Simulation summary

Calculations on a hexagonal SrTe(11-20) slab in P63/mmc (11.5 Å film) with optPBE-vdW (remark: doubtful: it includes the strain energy of another functional's geometry) yield a surface energy of 0.66 J/m².

With PBEsol, we obtain for an orthorhombic WHfSi(100) slab in Pnma (10.3 Å film) a surface energy of 3.41 J/m².

Calculations on a tetragonal AlPt2CaSi(100) slab in P4/nmm (16.5 Å film) with r²SCAN+SOC (remark: doubtful: it includes the strain energy of another functional's geometry) yield a surface energy of 1.18 J/m².

Calculations on a tetragonal Ag2Ca3(100) slab in P4/mbm (12.0 Å film) with HSE12s+SOC (remark: doubtful: it includes the strain energy of another functional's geometry) yield a surface energy of 0.63 J/m².

With r²SCAN, we obtain for a tetragonal PdRuLaSi2(100) slab in I-4m2 (10.3 Å film) a surface energy of 1.62 J/m².

With MACE-MPA-0 (machine-learned potential), we obtain for the (11-20) surface of BaThSb2 in R-3m (11.5 Å film) a surface energy of 0.76 J/m².

With HSEsol, we obtain for a trigonal Nb2Ta6Ti(11-20) slab in P-3m1 (9.2 Å film) (remark: doubtful: it includes the strain energy of another functional's geometry) a surface energy of 2.60 J/m².

Calculations on a tetragonal VK3O4(100) slab in I-42m (8.3 Å film) with PET-OMat-S+D3(BJ) (machine-learned potential) yield a surface energy of 0.61 J/m².

Calculations on the (110) surface of NiCu3 in P4/mmm (3.5 Å film) with r²SCAN+rVV10 yield a surface energy of 2.21 J/m².

Calculations on a tetragonal ZnMg2N2(110) slab in I4/mmm (11.1 Å film) with r²SCAN+D3(BJ)-ATM yield a surface energy of 0.89 J/m².

Calculations on a rutile WO2(101) slab (4.7 Å film) with OFR2 (remark: doubtful: it includes the strain energy of another functional's geometry) yield a surface energy of 1.42 J/m².

With HISS, we obtain for an orthorhombic BiSn2Sr2(110) slab in Cmmm (4.4 Å film) (remark: doubtful: it includes the strain energy of another functional's geometry) a surface energy of 0.63 J/m².

With PBEsol, we obtain for a tetragonal GaPt2CaSi(100) slab in P4/nmm (8.3 Å film) a surface energy of 1.17 J/m².

Calculations on a hexagonal InHf4MgN2(11-20) slab in P-6m2 (6.4 Å film) with PBEsol yield a surface energy of 1.93 J/m².

With HSE06, we obtain for the (110) surface of Ag2BiSbSe4 in Imma (14.3 Å film) a surface energy of 0.17 J/m².

With r²SCAN+SOC, we obtain for a monoclinic Mo8W2Nb(110) slab in C2/m (8.3 Å film) (remark: doubtful: it includes the strain energy of another functional's geometry) a surface energy of 3.41 J/m².